CoIn2 (Cmc21), at 7.5 GPa / BLYP / electronic DOS in a window of about ±0.2 eV centered on the Fermi energy: 0.603 states/eV per atom
SiGe7 (P-4m2) / DFT (LDA) / calculated lowest direct band-gap energy E_dir: 0.240 eV
Cd4Zn2S3Te3 (P3m1) / AM05 (remark: doubtful: it includes the strain energy of another functional's geometry) / formation energy per atom: -0.4 eV/atom
Fe5Mn6Ge (Immm) / DFT-r2SCAN / electronic DOS in a window of about ±0.4 eV centered on the Fermi energy: 0.634 states/eV per atom / DOS spin polarization near E_F: -49.07 % / maximum local spin moment: 3.578 μB
orthorhombic MnPd3Ag4 (Immm, #71), spins ferromagnetic / LAK / calculated energy gap: 0.0 eV
Ni2AuZn (P4/mmm) / DFT-r2SCAN / wavenumber of the lowest-lying optical phonon at the Brillouin zone centre (negative if imaginary): 116.8 cm^-1
Sc2AlGaN4 (Pm), at 20 GPa / DFT-PBEsol / distance from nitrogen to the furthest atom in its first coordination sphere: 2.151 Å / volume strain ε_V: -12.77 %
orthorhombic RbTlF2 (Amm2, #38) / DFT (LDA) / volume: 21 A^3/atom
Ba2ScNbO6 (Amm2) / PET-OMat-S (machine-learned potential) / volume: 15 A^3/atom
In2Ga2BAs5 (Cm), +2% uniaxial strain along [100] / DFT-HSE06 / volume: 23 A^3/atom
monoclinic Sr2PdAg (P21/m, #11) / DFT-r2SCAN / formation energy per atom: -0.5 eV/atom
orthorhombic BiSbO2Se (Cmmm, #65), -1.5% biaxial strain in the (001) plane / MS1 / volume: 17 A^3/atom